{"formula": "Al₄TaTi(100) slab", "sg": "P2/m, No. 10", "case": "d_slab = 12.1 Å", "xc": "DFT (LDA)", "mean distance to the nearest neighbour [Å]": 2.685, "distance between the film's outermost nuclei [Å]": 10.34, "shortest distance between two atoms [Å]": 2.632}
{"formula": "Sc₂Ge₂S₅", "sg": "P3̄m1, No. 164", "case": "2D slab, thickness of 2 layers", "xc": "rev-vdW-DF2", "mean distance to the nearest neighbour [Å]": 2.598, "height between the outermost atoms [Å]": 27.32, "mean spacing of the layers [Å]": 15.16}
{"formula": "titanium monosilicide (TiSi)", "sg": "Fm3̄m, No. 225", "case": "(110) surface, d_slab = 7.2 Å", "xc": "DFT (PBE)", "mean distance to the nearest neighbour [Å]": 2.518, "distance between the film's outermost nuclei [Å]": 5.910, "shortest distance between two atoms [Å]": 2.465}
{"formula": "Al₂AgCo(110) slab", "sg": "P4/mmm, No. 123", "case": "d_slab = 4.0 Å", "xc": "DFT (PBEsol)", "mean distance to the nearest neighbour [Å]": 2.506, "distance between the film's outermost nuclei [Å]": 2.131, "shortest distance between two atoms [Å]": 2.407}
{"formula": "InGaP2", "sg": "P3m1", "case": "(11-20) surface, 8.1 Å film", "xc": "DFT (PBE)", "mean distance to the nearest neighbour [Å]": 2.405, "distance between the film's outermost nuclei [Å]": 6.734, "shortest distance between two atoms [Å]": 2.327}
{"formula": "PtZrSn₂Te₂S₂Se₄", "case": "2D slab", "xc": "DFT (PBEsol)", "mean distance to the nearest neighbour [Å]": 2.556, "height between the outermost atoms [Å]": 3.317, "lattice constant a [Å]": 7.430, "lattice constant b [Å]": 13.23, "mean distance from Pt to its 6 nearest neighbours [Å]": 2.564, "mean distance from Zr to its 6 nearest neighbours [Å]": 2.735}
{"formula": "Mn₂P₂As₃Cl₃", "sg": "P31m, No. 157", "case": "2D slab, 1-layer-thick film", "xc": "rev-vdW-DF2", "mean distance to the nearest neighbour [Å]": 2.398, "height between the outermost atoms [Å]": 4.171, "lattice constant a [Å]": 6.511}
{"formula": "AlB2-type yttrium diboride(112̄0) slab", "case": "d_slab = 8.2 Å", "xc": "DFT (PBEsol)", "mean distance to the nearest neighbour [Å]": 2.034, "distance between the film's outermost nuclei [Å]": 6.790, "shortest distance between two atoms [Å]": 1.630}
{"formula": "wurtzite cadmium telluride(112̄0) slab", "case": "d_slab = 14.0 Å", "xc": "DFT (PBE)", "mean distance to the nearest neighbour [Å]": 2.823, "distance between the film's outermost nuclei [Å]": 12.07, "shortest distance between two atoms [Å]": 2.785}
{"formula": "rock-salt SnSe", "sg": "Fm-3m", "case": "(001) surface, 17.8 Å film", "xc": "DFT (PBEsol)", "mean distance to the nearest neighbour [Å]": 2.797, "distance between the film's outermost nuclei [Å]": 14.78, "shortest distance between two atoms [Å]": 2.762}
{"formula": "Hg₄CdTe₅(112̄0) slab", "sg": "R3m, No. 160", "case": "d_slab = 6.9 Å", "xc": "DFT (PBEsol)", "mean distance to the nearest neighbour [Å]": 2.779, "distance between the film's outermost nuclei [Å]": 5.021, "shortest distance between two atoms [Å]": 2.764}
{"formula": "lutetium bismuthide (LuBi)", "case": "slab cut parallel to the (001) plane, ~12 Å thick, outermost Bi replaced by P", "xc": "DFT (PBE)", "mean distance to the nearest neighbour [Å]": 2.830, "height between the outermost atoms [Å]": 9.037, "distance from a replaced site to the nearest atom of the rest of the film [Å]": 2.679}
{"formula": "cobalt distannide (CoSn₂)", "sg": "I4/mcm, No. 140", "case": "(101) surface, d_slab = 10.4 Å", "xc": "DFT (PBE)", "mean distance to the nearest neighbour [Å]": 2.638, "distance between the film's outermost nuclei [Å]": 9.032, "shortest distance between two atoms [Å]": 2.554}
{"formula": "In2SeS", "sg": "P3m1", "case": "sheet, 4 layers", "xc": "PBE+D3(BJ)", "mean distance to the nearest neighbour [Å]": 2.598, "height between the outermost atoms [Å]": 29.69, "mean spacing of the layers [Å]": 8.107}
{"formula": "Al₂CaSi₂(112̄0) slab", "sg": "P3̄m1, No. 164", "case": "d_slab = 4.2 Å", "xc": "DFT (PBE)", "mean distance to the nearest neighbour [Å]": 2.574, "distance between the film's outermost nuclei [Å]": 2.441, "shortest distance between two atoms [Å]": 2.472}
{"formula": "Co2ZnGe", "sg": "Fm-3m", "case": "(110) surface, 4.0 Å film", "xc": "DFT (PBEsol)", "mean distance to the nearest neighbour [Å]": 2.443, "distance between the film's outermost nuclei [Å]": 2.616, "shortest distance between two atoms [Å]": 2.422}
{"formula": "InAg(100) slab", "sg": "C2/m, No. 12", "case": "d_slab = 9.6 Å", "xc": "DFT (PBE)", "mean distance to the nearest neighbour [Å]": 2.977, "distance between the film's outermost nuclei [Å]": 7.966, "shortest distance between two atoms [Å]": 2.929}
{"formula": "MoWTe₄", "sg": "Cm, No. 8", "case": "2D slab, 1-layer-thick film", "xc": "PBE+D3(BJ)", "mean distance to the nearest neighbour [Å]": 2.716, "height between the outermost atoms [Å]": 3.637, "lattice constant a [Å]": 3.498, "lattice constant b [Å]": 6.058}
{"formula": "NaTl-type ZnLi(111) slab", "sg": "Fd3̄m, No. 227", "case": "d_slab = 10.5 Å", "xc": "DFT (PBEsol)", "mean distance to the nearest neighbour [Å]": 2.560, "distance between the film's outermost nuclei [Å]": 9.226, "shortest distance between two atoms [Å]": 2.536}
{"formula": "hcp elemental silver(0001) slab", "case": "d_slab = 4.7 Å", "xc": "DFT (PBEsol)", "mean distance to the nearest neighbour [Å]": 2.841, "distance between the film's outermost nuclei [Å]": 2.317, "shortest distance between two atoms [Å]": 2.841}
{"formula": "Cu₄Au(101̄1) slab", "sg": "R3̄m, No. 166", "case": "d_slab = 4.6 Å", "xc": "DFT (LDA)", "mean distance to the nearest neighbour [Å]": 2.415, "distance between the film's outermost nuclei [Å]": 3.521, "shortest distance between two atoms [Å]": 2.369}
{"formula": "LaNiBN", "sg": "P4/nmm", "case": "(100) surface, 5.6 Å film", "xc": "DFT (LDA)", "mean distance to the nearest neighbour [Å]": 1.813, "distance between the film's outermost nuclei [Å]": 3.590, "shortest distance between two atoms [Å]": 1.369}
{"formula": "VTiSi2", "sg": "Cmmm", "case": "(010) surface, 6.3 Å film", "xc": "DFT (PBEsol)", "mean distance to the nearest neighbour [Å]": 2.511, "distance between the film's outermost nuclei [Å]": 4.258, "shortest distance between two atoms [Å]": 2.488}
{"formula": "Al₂Au₂Pr(100) slab", "sg": "P4/nmm, No. 129", "case": "d_slab = 4.4 Å", "xc": "DFT (PBEsol)", "mean distance to the nearest neighbour [Å]": 2.615, "distance between the film's outermost nuclei [Å]": 2.902, "shortest distance between two atoms [Å]": 2.502}
{"formula": "lithium gallium telluride (LiGaTe₂)", "sg": "R3m, No. 160", "case": "(112̄0) surface, d_slab = 11.0 Å", "xc": "DFT (PBE)", "mean distance to the nearest neighbour [Å]": 2.598, "distance between the film's outermost nuclei [Å]": 9.976, "shortest distance between two atoms [Å]": 2.487}
{"formula": "Ga5PAs2Sb2", "sg": "R3m", "case": "(11-20) surface, 4.1 Å film", "xc": "DFT (PBEsol)", "mean distance to the nearest neighbour [Å]": 2.415, "distance between the film's outermost nuclei [Å]": 2.975, "shortest distance between two atoms [Å]": 2.293}
{"formula": "AlGa₂NP₂(112̄0) slab", "sg": "P3m1, No. 156", "case": "d_slab = 3.6 Å", "xc": "DFT (PBEsol)", "mean distance to the nearest neighbour [Å]": 2.069, "distance between the film's outermost nuclei [Å]": 2.546, "shortest distance between two atoms [Å]": 1.849}
{"formula": "Al₅P₃As₂(112̄0) slab", "sg": "R3m, No. 160", "case": "d_slab = 3.9 Å", "xc": "DFT (PBEsol)", "mean distance to the nearest neighbour [Å]": 2.329, "distance between the film's outermost nuclei [Å]": 2.599, "shortest distance between two atoms [Å]": 2.293}
{"formula": "NiPt₂Co(110) slab", "sg": "Pmmm, No. 47", "case": "d_slab = 4.4 Å", "xc": "DFT (PBE)", "mean distance to the nearest neighbour [Å]": 2.565, "distance between the film's outermost nuclei [Å]": 2.200, "shortest distance between two atoms [Å]": 2.523}
{"formula": "Ga₂NP(112̄0) slab", "sg": "R3m, No. 160", "case": "d_slab = 5.3 Å", "xc": "DFT (r2SCAN)", "mean distance to the nearest neighbour [Å]": 2.009, "distance between the film's outermost nuclei [Å]": 4.328, "shortest distance between two atoms [Å]": 1.862}
{"formula": "BiAu₂InSb₂(112̄0) slab", "sg": "R3m, No. 160", "case": "d_slab = 7.0 Å", "xc": "DFT (PBE)", "mean distance to the nearest neighbour [Å]": 2.767, "distance between the film's outermost nuclei [Å]": 5.592, "shortest distance between two atoms [Å]": 2.663}
{"formula": "wurtzite cadmium sulphide(112̄0) slab", "case": "d_slab = 8.2 Å", "xc": "DFT (PBEsol)", "mean distance to the nearest neighbour [Å]": 2.470, "distance between the film's outermost nuclei [Å]": 6.528, "shortest distance between two atoms [Å]": 2.444}